DFT results

When intermetallic PdAu6Zn8 (R-3, no. 148) is calculated with r²SCAN, the Vzz(Pd) is 2.38 ×10²¹ V/m², the Pd quadrupolar asymmetry parameter ηQ is 0.00, the absolute value of eQV_zz/h at the palladium nucleus is 37.9 MHz and the highest nuclear quadrupole resonance frequency of palladium is 11.4 MHz.
We ran r2SCAN+U on the strontium copper iridium oxide Sr2CuIrO6 (I4/m, no. 87) and found that its Vzz(Sr) is -4.35 ×10²¹ V/m², its Sr quadrupolar asymmetry parameter ηQ is 0.04, its absolute value of eQV_zz/h at the strontium nucleus is 32.1 MHz, its highest nuclear quadrupole resonance frequency of strontium is 5.35 MHz, its Vzz(Cu) is -18.7 ×10²¹ V/m² and its Cu quadrupolar asymmetry parameter ηQ is 0.00.
We ran r2SCAN+U on Cu2Ti3SbP6O24 (R3, no. 146) and found that its Vzz(Sb) is 0.32 ×10²¹ V/m², its Sb quadrupolar asymmetry parameter ηQ is 0.00, its absolute value of eQV_zz/h at the antimony nucleus is 4.20 MHz and its highest nuclear quadrupole resonance frequency of antimony is 1.26 MHz.
We ran r²SCAN on intermetallic CaMgZn10 (Pmmm, no. 47) and found that its Vzz(Ca) is 0.64 ×10²¹ V/m², its Ca quadrupolar asymmetry parameter ηQ is 0.24, its absolute value of eQV_zz/h at the calcium nucleus is 0.629 MHz, its highest nuclear quadrupole resonance frequency of calcium is 0.134 MHz, its Vzz(Mg) is 0.93 ×10²¹ V/m² and its Mg quadrupolar asymmetry parameter ηQ is 0.14.
We ran r2SCAN+U on the lanthanum yttrium molybdenum oxide LaYMo2O8 (I-4, no. 82) and found that its Vzz(La) is -0.67 ×10²¹ V/m², its La quadrupolar asymmetry parameter ηQ is 0.09, its absolute value of eQV_zz/h at the lanthanum nucleus is 3.33 MHz, its highest nuclear quadrupole resonance frequency of lanthanum is 0.713 MHz, its Vzz(Y) is -0.111 ×10²¹ V/m² and its Y quadrupolar asymmetry parameter ηQ is 0.15.
When ZnCa2SbAs (P21/m, no. 11) is calculated with r2SCAN+rVV10, the Vzz(Zn) is 11.6 ×10²¹ V/m², the Zn quadrupolar asymmetry parameter ηQ is 0.45, the absolute value of eQV_zz/h at the zinc nucleus is 34.1 MHz, the highest nuclear quadrupole resonance frequency of zinc is 9.87 MHz, the Vzz(Sb) is -4.58 ×10²¹ V/m² and the Sb quadrupolar asymmetry parameter ηQ is 0.99.
When the manganese zirconium bromide MnZrBr6 (P-31c, no. 163) is calculated with r2SCAN+U+rVV10, the Vzz(Mn) is 0.062 ×10²¹ V/m², the Mn quadrupolar asymmetry parameter ηQ is 0.00, the absolute value of eQV_zz/h at the manganese nucleus is 0.493 MHz, the highest nuclear quadrupole resonance frequency of manganese is 0.148 MHz, the Vzz(Zr) is -0.189 ×10²¹ V/m² and the Zr quadrupolar asymmetry parameter ηQ is 0.00.
We ran r2SCAN+rVV10 on C13H10N2O (P21, no. 4) and found that its Vzz(O) is 13.7 ×10²¹ V/m², its O quadrupolar asymmetry parameter ηQ is 0.57, its absolute value of eQV_zz/h at the oxygen nucleus is 8.50 MHz and its highest nuclear quadrupole resonance frequency of oxygen is 2.41 MHz.
We ran r²SCAN on intermetallic Ba3Pd2In (P21/c, no. 14) and found that its Vzz(In) is 13.3 ×10²¹ V/m², its In quadrupolar asymmetry parameter ηQ is 0.28, its absolute value of eQV_zz/h at the indium nucleus is 249 MHz and its highest nuclear quadrupole resonance frequency of indium is 41.2 MHz.
We ran r²SCAN on Cr2MnFeAl2 (P4mm) and found that its Vzz(Mn) is 0.54 ×10²¹ V/m², its Mn quadrupolar asymmetry parameter ηQ is 0.22, its absolute value of eQV_zz/h at the manganese nucleus is 4.31 MHz, its highest nuclear quadrupole resonance frequency of manganese is 1.28 MHz, its Vzz(Fe) is -4.35 ×10²¹ V/m² and its Fe quadrupolar asymmetry parameter ηQ is 0.95.
When the magnesium nickel oxide Mg2Ni3O8 (C2/m, no. 12) is calculated with r2SCAN+U, the Vzz(Mg) is 1.18 ×10²¹ V/m², the Mg quadrupolar asymmetry parameter ηQ is 0.99, the absolute value of eQV_zz/h at the magnesium nucleus is 5.70 MHz and the highest nuclear quadrupole resonance frequency of magnesium is 1.51 MHz.
We ran r²SCAN on intermetallic Zr2Cu2Sn (P4/mbm, no. 127) and found that its Vzz(Zr) is -10.2 ×10²¹ V/m², its Zr quadrupolar asymmetry parameter ηQ is 0.44, its absolute value of eQV_zz/h at the zirconium nucleus is 43.3 MHz, its highest nuclear quadrupole resonance frequency of zirconium is 12.6 MHz, its Vzz(Cu) is 4.34 ×10²¹ V/m² and its Cu quadrupolar asymmetry parameter ηQ is 0.92.
We ran r²SCAN on the potassium gallium vanadium oxide KGa2VO6 (C2/c, no. 15) and found that its Vzz(K) is 1.88 ×10²¹ V/m², its K quadrupolar asymmetry parameter ηQ is 0.64, its absolute value of eQV_zz/h at the potassium nucleus is 2.74 MHz, its highest nuclear quadrupole resonance frequency of potassium is 1.46 MHz, its Vzz(Ga) is -3.30 ×10²¹ V/m² and its Ga quadrupolar asymmetry parameter ηQ is 0.85.
We ran r2SCAN+rVV10 on the calcium yttrium copper telluride CaYCuTe3 (Cmcm, no. 63) and found that its Vzz(Ca) is -1.31 ×10²¹ V/m², its Ca quadrupolar asymmetry parameter ηQ is 0.25, its absolute value of eQV_zz/h at the calcium nucleus is 1.30 MHz, its highest nuclear quadrupole resonance frequency of calcium is 0.276 MHz, its Vzz(Y) is 0.91 ×10²¹ V/m² and its Y quadrupolar asymmetry parameter ηQ is 0.89.
When the strontium calcium bismuth nitride SrCa2BiN (P4/mmm, no. 123) is calculated with r2SCAN+rVV10, the Vzz(N) is -0.89 ×10²¹ V/m², the N quadrupolar asymmetry parameter ηQ is 0.00, the absolute value of eQV_zz/h at the nitrogen nucleus is 0.438 MHz and the highest nuclear quadrupole resonance frequency of nitrogen is 0.328 MHz.
We ran r²SCAN on Ti2Co3 (I4/mmm) and found that its Vzz(Ti) is 0.55 ×10²¹ V/m², its Ti quadrupolar asymmetry parameter ηQ is 0.00, its absolute value of eQV_zz/h at the titanium nucleus is 3.31 MHz and its highest nuclear quadrupole resonance frequency of titanium is 0.709 MHz.